Computed values

We ran HSE06 ΔSCF on r²SCAN geometries on the O atom (of those within 4 Å) whose 1s level changes most at an O vacancy holding one H (charge +1) in non-crystalline In–Ga–Zn oxide with [In]:[Ga]:[Zn] = 5:1:6 (remark: not checked against measurements; a learned potential made the glass; some sites include a lasting rearrangement of the glass) and found that its dispersion (1 s.d.) of oxygen 1s core-level shifts among 21 sites is 0.41 eV.